DFT results

At the r2SCAN meta-GGA level, V migration by the interstitial mechanism in TaB2 in P6/mmm shows a magnetic moment of the vanadium atom in the minimum-energy configuration of 0 μB, a defect-induced volume change upon relaxation, lowest-energy state of 22.5 Å³ and a nearest vanadium-boron separation in the lowest-energy state of 1.97 angstrom.

At the r2SCAN meta-GGA level, an O atom (bonded to 3 In and 1 Zn; 2.80 Å from the defect) at an O vacancy with one H 2.6 Å away (charge -1; as H on metal; the missing O was bonded to 3 In; the metals nearest to the vacant site are In at 1.7 Å, In at 1.8 Å, In at 2.3 Å, In at 3.1 Å and Ga at 3.4 Å) in amorphous In-Ga-Zn oxide (In:Ga:Zn = 2:1:1) (remark: not checked against measurements; a learned potential made the glass; it may ionize in a larger cell; metals trap two of the electrons, and in HSE06 such forms are almost never as stable as charge +1; without the cell's charged background, about 0.2 eV higher per unit of positive charge; with the core hole its sign may differ) shows an initial-state O 1s core-level shift (CLS) from the mean O binding energy in the defect-free film of -0.62 eV and a ΔE$_{B}$(O 1s, initial state) with respect to the same site in the defect-free cell of -0.45 eV.

At the r2SCAN+rVV10 level, the band of the antisymmetric Si-H stretch of SiH3 bonded to Ge (2 modes per cell) at the reacting site after the step SiH3CH3(g) → SiH3* + CH3* (at the two atoms of one dimer (bare Si and bare Ge)) on H/Si(001)-(2×1) (fully covered apart from the reacting sites) (2.4 nm² cell) (remark: the product may have lower forms) shows a mean bond distance of the stretching bonds of 1.485 angstrom and an interatomic force constant along the bond axis, from the Cartesian Hessian of 16.6 eV/Å².

According to optB88-vdW//rev-vdW-DF2, Rh(CH2CHCH2)3 adsorbed on Rh(211) precovered with 7.3 CO per nm² (1.78 nm² cell) (remark: the same calculation in rev-vdW-DF2 missed its lab check on clean surfaces; an adsorbed state may be short-lived) has an E$_{ads}$ (negative if bound) of -2.50 eV.

At the HSE06 ΔSCF level, an O atom (bonded to 3 Al at 1.78 to 1.80 Å; 2.3 Å from the defect's centre; 2.8 Å into the amorphous Al2O3 from the interface) at an O vacancy (charge +1; spin moment 1 μB; 2.6 Å into the amorphous Al2O3 from the interface) in a stack of bilayer of a-Al$_{2}$O$_{3}$ on top of a-SiO$_{2}$ (remark: atoms' shifts narrowly missed their lab check; one small model of the interface; the mean of any spin-split line; not converged with the cell's size) shows an E$_{B}$(O 1s, with defect) − E$_{B}$(O 1s, same atom without defect) of 0.74 eV.

At the LAK on r2SCAN geometries level, an In atom (bonded to 6 O; to 5 O without the defect; 3.06 Å from the defect) at interstitial H (charge -1; as a hydroxyl; nearest metals Zn at 2.5 Å, In at 2.7 Å, Zn at 2.7 Å, Zn at 2.8 Å and In at 3.1 Å) in amorphous In-Ga-Zn-O (In:Ga:Zn = 2:1:3) (remark: such values missed their lab check, which had only other elements; a learned potential made the glass; metals trap two of the electrons, and in HSE06 such forms are almost never as stable as charge +1; includes a lasting rearrangement of the glass) shows a ¹¹⁵In C_Q of 289 MHz.

At the HSE06 hybrid DFT level, C on O's site next to Sn on Ga's site in beta-Ga2O3 in C2/m (charge 0, spin 1/2, on the Ga site with 6 O at a mean 2.00 Å and the O site with 3 Ga at a mean 1.87 Å, about Cs symmetry, nucleus: C with 2 Ga at 1.87 Å and 1 Sn at 2.01 Å, part of the defect and with the most spin) (remark: this charge is never the stable one) shows a smallest-magnitude principal value of the ¹³C hyperfine tensor of 13.1 MHz, an intermediate-magnitude principal value of the ¹³C hyperfine tensor of 14.3 MHz, a ¹³C hyperfine principal value A$_{zz}$ (largest in magnitude) of 226 MHz and a core spin-polarisation contribution to the ¹³C Fermi contact term of -82.5 MHz.

According to rev-vdW-DF2, the reaction SiH2I2* → SiHI2* + H* on Si-terminated Mo5Si3(110) (remark: this method missed its lab check; it probably has a faster way to split; further bonds break past the saddle) has an activation energy from the adsorbed reactant of 0.85 eV and an E$_{TS}$ relative to the gas-phase reactant of -1.22 eV.